When the (112) face of Mo2CoB2 in Immm, No. 71 is calculated with r2SCAN, the r2SCAN E_ads(H2O, molecular) is -0.83 eV.

When the (151) face of FeNi4 in Cmmm, No. 65 is calculated with r2SCAN, the r2SCAN E_ads(H2O, molecular) is -0.53 eV.

We ran r2SCAN on the (010) surface of AgSn2As3 in Cc and found that its r2SCAN E_ads(H2O, molecular) is -0.68 eV.

When the (0001) face of Mn3Ge2 in R-3m, No. 166 is calculated with r2SCAN, the r2SCAN E_ads(H2O, molecular) is -0.44 eV.

When the (111) face of SmTl3 in Pm-3m, No. 221 is calculated with r2SCAN, the r2SCAN E_ads(H2O, molecular) is -0.79 eV.

When the (111) face of Li3Pb in Fm-3m, No. 225 is calculated with r2SCAN, the r2SCAN E_ads(H2O, molecular) is -0.83 eV.

We ran r2SCAN on the (012) face of FeCo3B4 in Pm, No. 6 and found that its r2SCAN E_ads(H2O, molecular) is -0.65 eV.

When the (111) face of Pd7Te in Fm-3m, No. 225 is calculated with r2SCAN, the r2SCAN E_ads(H2O, molecular) is -0.43 eV.

We ran r2SCAN on the (100) face of LiRu2B2 in P4/mbm, No. 127 and found that its r2SCAN E_ads(H2O, molecular) is -0.85 eV.

We ran r2SCAN on the (10-10) face of Hf6FePb2 in P-62m, No. 189 and found that its r2SCAN E_ads(H2O, molecular) is -0.85 eV.

When the (10-11) face of AlB2-type manganese diboride is calculated with r2SCAN, the r2SCAN E_ads(H2O, molecular) is -0.28 eV.